Calculated properties

r²SCAN run on KH2C10O8S4 (P-1) finished: electrons per atom (filled shells, O 2p) = 4.6, band centre from the Fermi level (filled shells, O 2p) = -4.54 eV, electrons per atom (filled shells, S 3p) = 3.5, band centre from the Fermi level (filled shells, S 3p) = -5.03 eV
r²SCAN run on Hf6MoSb2 (P-62m) finished: electrons per atom (filled shells, Sb 5p) = 3.6, band centre from the Fermi level (filled shells, Sb 5p) = -3.93 eV
r²SCAN run on ordered Ba0.5Sr0.5Au (Amm2) finished: wavelength (dip in reflectance) = 500 nm, reflectance (dip in reflectance) = 29 %
r²SCAN run on Ag3Na3As2 (R-3m) finished: distance to the next valence band = 0.00 eV
r²SCAN run on CuNi2MnN (P4/mmm) finished: volume = 10.7 Å³/atom
r²SCAN run on Ga3Rh2Zr2 (C2/m) finished: interband ε2 (0.5 eV) = 37, interband ε2 (0.75 eV) = 28, interband ε2 (1 eV) = 27, interband ε2 (1.25 eV) = 27, interband ε2 (1.5 eV) = 28, interband ε2 (2 eV) = 17
r²SCAN run on Zr2Cu3Ga (Fmmm) finished: unscreened plasma energy of free electrons = 4.29 eV, least unscreened plasma energy over polarisations = 3.10 eV, lowest plasmon = 14.73 eV, plasmonic quality −ε1/ε2 at 633 nm = 0.25, sunlight absorbed by an opaque piece = 41 %, daylight through a 10 nm film = 27 %
r2SCAN+rVV10 shifted to the HSE06 gap run on CdNa2Ge2Se6 (Cc) finished: computed onset above band gap = 0.14 eV, onset of direct absorption at 10 per μm = 3.11 eV, direct absorption at 589 nm = 0.00 per μm, efficiency of an ideal solar cell 0.5 μm thick by direct absorption = 10.5 %
r²SCAN run on Ga2Sr3P4 (C2/c) finished: electron density of states mass = 0.87 m_e, effective density of conduction states at 300 K = 2e+19 per cm³, distance to the next conduction band = 0.05 eV, hole mass = 0.45 m_e, hole density of states mass = 0.51 m_e, effective density of valence states at 300 K = 9.3e+18 per cm³
r²SCAN run on ordered K0.75Na0.25Si (P2_1/c) finished: elastic constant (C11) = 34.3 GPa, elastic constant (C12) = 7.2 GPa, elastic constant (C13) = 12.9 GPa, elastic constant (C22) = 34.9 GPa, elastic constant (C23) = 14.0 GPa, elastic constant (C33) = 27.8 GPa
r²SCAN run on Au2BaKH6 (C2/c) finished: mean Bader basin volume (K) = 21.0 Å³, mean Bader basin volume (Ba) = 27.1 Å³, mean Bader basin volume (Au) = 28.8 Å³, mean Bader basin volume (H) = 8.2 Å³
r²SCAN run on Ni2Sc5Te2 (Pnma) finished: elastic constant (C44) = 49.6 GPa, elastic constant (C55) = 45.0 GPa, elastic constant (C66) = 48.5 GPa